DFT results

Crystal  System  Functional  Remark  Initial-state O 1s binding energy relative to the average for oxygen in the defect-free film [eV]  Defect-induced initial-state shift in the O 1s binding energy of the same atom [eV]
a-In-Zn-O (cation ratio In:Zn = 1:1)  O atom (bonded to 2 In and 2 Zn; 3.95 Å from the defect) at interstitial H (charge -1; as H on metal; nearest metals Zn at 1.6 Å, In at 2.0 Å, In at 2.7 Å, Zn at 2.7 Å and Zn at 2.8 Å)  r2SCAN  not checked against measurements; a learned potential made the glass; usually not the lowest form at this charge; includes a lasting rearrangement of the glass; without the cell's charged background, about 0.2 eV higher per unit of positive charge; with the core hole its sign may differ  0.05  0.00
a-Ga-Zn-O (cation ratio Ga:Zn = 1:2)  O atom (bonded to 1 Ga and 2 Zn; 2.99 Å from the defect) at an O vacancy (charge +2; the missing O was bonded to 1 Ga and 2 Zn; nearest metals Zn at 2.4 Å, Ga at 2.4 Å, Zn at 3.0 Å, Zn at 3.2 Å and Zn at 3.5 Å)  r2SCAN  not checked against measurements; a learned potential made the glass; without the cell's charged background, about 0.2 eV higher per unit of positive charge; with the core hole its sign may differ  0.50  0.70
a-In-Ga-O (cation ratio In:Ga = 3:1)  O atom (bonded to 1 In and 2 Ga; 1.92 Å from the defect) at interstitial H (charge +1; as a hydroxyl; nearest metals Ga at 2.2 Å, In at 2.6 Å, In at 2.6 Å, In at 2.7 Å and In at 2.7 Å)  r2SCAN  not checked against measurements; a learned potential made the glass; without the cell's charged background, about 0.2 eV higher per unit of positive charge; with the core hole its sign may differ  0.11  0.26
amorphous In-Ga-Zn-O (In:Ga:Zn = 2:1:2)  O atom (bonded to 3 In and 1 Zn; 3.79 Å from the defect) at an O vacancy holding one H (charge +1; as H on metal; the missing O was bonded to 1 In and 3 Zn; nearest metals Zn at 1.9 Å, Zn at 2.3 Å, Zn at 2.5 Å, In at 2.8 Å and Zn at 3.8 Å)  r2SCAN  not checked against measurements; a learned potential made the glass; without the cell's charged background, about 0.2 eV higher per unit of positive charge; with the core hole its sign may differ  -0.13  -0.27